DFT results

DFT-r2SCAN gives recoil-free γ-ray resonance absorption by iridium-193 in irarsite (IrAsS) [P213, #198] an Ir Mössbauer ΔEQ of -0.88 mm/s, an iridium electric field gradient (Vzz) of -5.72 ×10²¹ V/m² and an EFG asymmetry (Ir) of 0.00. DFT-r2SCAN gives the 193Ir Mössbauer spectrum of Y3IrPdAgIn3 [P-6] an Ir Mössbauer ΔEQ of 6.09 mm/s, an iridium electric field gradient (Vzz) of 39.5 ×10²¹ V/m² and an EFG asymmetry (Ir) of 0.00. DFT-r2SCAN predicts that recoil-free γ-ray resonance absorption by gold-197 in palladium gold fluoride (PdAuF5) [P-1, #2] has an Au Mössbauer ΔEQ of -1.87 mm/s, a gold electric field gradient (Vzz) of -17.6 ×10²¹ V/m² and an EFG asymmetry (Au) of 0.10. DFT-r2SCAN gives the 193Ir Mössbauer spectrum of Mg2IrGa6 [P-3m1] an Ir Mössbauer ΔEQ of -1.94 mm/s, an iridium electric field gradient (Vzz) of -12.6 ×10²¹ V/m² and an EFG asymmetry (Ir) of 0.00. DFT-r2SCAN predicts that the 197Au Mössbauer spectrum of ScAu3Al7 [R-3c] has an Au Mössbauer ΔEQ of -0.68 mm/s, a gold electric field gradient (Vzz) of -6.32 ×10²¹ V/m² and an EFG asymmetry (Au) of 0.33. DFT-r2SCAN gives recoil-free γ-ray resonance absorption by iridium-193 in iridium palladium germanide (IrPd3Ge2) [Ibam, #72] an Ir Mössbauer ΔEQ of 2.57 mm/s, an iridium electric field gradient (Vzz) of 14.8 ×10²¹ V/m² and an EFG asymmetry (Ir) of 0.90. DFT-r2SCAN predicts that the 193Ir Mössbauer spectrum of Sc4Ru3Ir [I4/mmm] has an Ir Mössbauer ΔEQ of 0.30 mm/s, an iridium electric field gradient (Vzz) of 1.95 ×10²¹ V/m² and an EFG asymmetry (Ir) of 0.00. DFT-r2SCAN gives recoil-free γ-ray resonance absorption by gold-197 in intermetallic NiPd4Au2 [Cmmm, #65] an Au Mössbauer ΔEQ of -0.17 mm/s. DFT-r2SCAN predicts that the 197Au Mössbauer spectrum of CaCuAu [P-6m2] has an Au Mössbauer ΔEQ of 2.48 mm/s, a gold electric field gradient (Vzz) of 23.4 ×10²¹ V/m² and an EFG asymmetry (Au) of 0.00. r2SCAN+rVV10 predicts that recoil-free γ-ray resonance absorption by gold-197 in AuTe2Se [C2/m, #12] has an Au Mössbauer ΔEQ of 1.53 mm/s, a gold electric field gradient (Vzz) of 13.8 ×10²¹ V/m² and an EFG asymmetry (Au) of 0.51. DFT-r2SCAN predicts that recoil-free γ-ray resonance absorption by iridium-193 in intermetallic La2IrZnIn [P21/m, #11] has an Ir Mössbauer ΔEQ of 4.76 mm/s, an iridium electric field gradient (Vzz) of 27.7 ×10²¹ V/m² and an EFG asymmetry (Ir) of 0.85. DFT-r2SCAN gives recoil-free γ-ray resonance absorption by gold-197 in intermetallic Y2Ag3AuAl4 [P-4m2, #115] an Au Mössbauer ΔEQ of -0.98 mm/s, a gold electric field gradient (Vzz) of -9.26 ×10²¹ V/m² and an EFG asymmetry (Au) of 0.00. DFT-r2SCAN predicts that recoil-free γ-ray resonance absorption by iridium-193 in intermetallic Ir2Cu2Zn3 [P-1, #2] has an Ir Mössbauer ΔEQ of -0.88 mm/s, an iridium electric field gradient (Vzz) of -5.48 ×10²¹ V/m² and an EFG asymmetry (Ir) of 0.52. DFT-r2SCAN predicts that the 197Au Mössbauer spectrum of Ti6PtAu [Pm-3] has an Au Mössbauer ΔEQ of 0.02 mm/s, a gold electric field gradient (Vzz) of 0.145 ×10²¹ V/m² and an EFG asymmetry (Au) of 0.00. r2SCAN+rVV10 predicts that recoil-free γ-ray resonance absorption by gold-197 in sodium gold indium chloride (Na2AuInCl6) [P1, #1] has an Au Mössbauer ΔEQ of -3.77 mm/s, a gold electric field gradient (Vzz) of -35.3 ×10²¹ V/m² and an EFG asymmetry (Au) of 0.21. DFT-r2SCAN predicts that recoil-free γ-ray resonance absorption by iridium-193 in intermetallic LaIrGa5 [P4/mmm, #123] has an Ir Mössbauer ΔEQ of 0.32 mm/s, an iridium electric field gradient (Vzz) of 2.08 ×10²¹ V/m² and an EFG asymmetry (Ir) of 0.00. DFT-r2SCAN gives recoil-free γ-ray resonance absorption by iridium-193 in intermetallic SrIrIn3Ga [Pmma, #51] an Ir Mössbauer ΔEQ of -0.51 mm/s, an iridium electric field gradient (Vzz) of -2.99 ×10²¹ V/m² and an EFG asymmetry (Ir) of 0.81. DFT-r2SCAN gives recoil-free γ-ray resonance absorption by gold-197 in intermetallic Sc8PtAu2 [C2/m, #12] an Au Mössbauer ΔEQ of -2.03 mm/s, a gold electric field gradient (Vzz) of -18.7 ×10²¹ V/m² and an EFG asymmetry (Au) of 0.36. r2SCAN+rVV10 predicts that recoil-free γ-ray resonance absorption by gold-197 in silver gold telluride (AgAuTe4) [P2/c, #13] has an Au Mössbauer ΔEQ of 2.50 mm/s, a gold electric field gradient (Vzz) of 23.5 ×10²¹ V/m² and an EFG asymmetry (Au) of 0.14. DFT-r2SCAN gives recoil-free γ-ray resonance absorption by gold-197 in calcium lanthanum gold silicide (CaLaAuSi3) [Fmmm, #69] an Au Mössbauer ΔEQ of 1.95 mm/s, a gold electric field gradient (Vzz) of 18.0 ×10²¹ V/m² and an EFG asymmetry (Au) of 0.32. DFT-r2SCAN predicts that recoil-free γ-ray resonance absorption by gold-197 in palladium gold selenide (PdAuSe2) [R-3m, #166] has an Au Mössbauer ΔEQ of -3.82 mm/s, a gold electric field gradient (Vzz) of -36.0 ×10²¹ V/m² and an EFG asymmetry (Au) of 0.00. DFT-r2SCAN predicts that the 197Au Mössbauer spectrum of Pd3Cu2Au2 [C2/m] has an Au Mössbauer ΔEQ of -0.26 mm/s, a gold electric field gradient (Vzz) of -2.46 ×10²¹ V/m² and an EFG asymmetry (Au) of 0.29. DFT-r2SCAN gives the 197Au Mössbauer spectrum of La2Au2In3 [C2/m] an Au Mössbauer ΔEQ of 0.75 mm/s, a gold electric field gradient (Vzz) of 7.07 ×10²¹ V/m² and an EFG asymmetry (Au) of 0.14. DFT-r2SCAN predicts that recoil-free γ-ray resonance absorption by gold-197 in intermetallic Sc5Au2In4 [Pbam, #55] has an Au Mössbauer ΔEQ of 1.62 mm/s, a gold electric field gradient (Vzz) of 15.2 ×10²¹ V/m² and an EFG asymmetry (Au) of 0.21. DFT-r2SCAN predicts that recoil-free γ-ray resonance absorption by gold-197 in intermetallic Pd3AuSn [Cmcm, #63] has an Au Mössbauer ΔEQ of -1.62 mm/s, a gold electric field gradient (Vzz) of -14.7 ×10²¹ V/m² and an EFG asymmetry (Au) of 0.49. DFT-r2SCAN gives recoil-free γ-ray resonance absorption by iridium-193 in intermetallic MgIr2Zn3 [Cmmm, #65] an Ir Mössbauer ΔEQ of -1.49 mm/s, an iridium electric field gradient (Vzz) of -9.40 ×10²¹ V/m² and an EFG asymmetry (Ir) of 0.39. DFT-r2SCAN predicts that recoil-free γ-ray resonance absorption by gold-197 in intermetallic Ba3Sr2Au2 [C2/m, #12] has an Au Mössbauer ΔEQ of 0.64 mm/s, a gold electric field gradient (Vzz) of 5.67 ×10²¹ V/m² and an EFG asymmetry (Au) of 0.66. DFT-r2SCAN gives recoil-free γ-ray resonance absorption by iridium-193 in sodium mercury iridium oxide (Na2Hg2IrO6) [C2/m, #12] an Ir Mössbauer ΔEQ of -7.38 mm/s, an iridium electric field gradient (Vzz) of -47.8 ×10²¹ V/m² and an EFG asymmetry (Ir) of 0.10. DFT-r2SCAN gives the 193Ir Mössbauer spectrum of Sc4Co3Ir [Pmmm] an Ir Mössbauer ΔEQ of -1.12 mm/s, an iridium electric field gradient (Vzz) of -7.19 ×10²¹ V/m² and an EFG asymmetry (Ir) of 0.20. DFT-r2SCAN predicts that the 197Au Mössbauer spectrum of Pd12Ag5Au [C2/m] has an Au Mössbauer ΔEQ of 0.25 mm/s. DFT-r2SCAN gives the 197Au Mössbauer spectrum of MnNi2AuN [P4/mmm] an Au Mössbauer ΔEQ of -0.49 mm/s, a gold electric field gradient (Vzz) of -4.62 ×10²¹ V/m² and an EFG asymmetry (Au) of 0.18. DFT-r2SCAN gives recoil-free γ-ray resonance absorption by iridium-193 in uranium iridium silicide (UIr2Si2) [I4/mmm, #139] an Ir Mössbauer ΔEQ of -1.46 mm/s, an iridium electric field gradient (Vzz) of -9.47 ×10²¹ V/m² and an EFG asymmetry (Ir) of 0.00.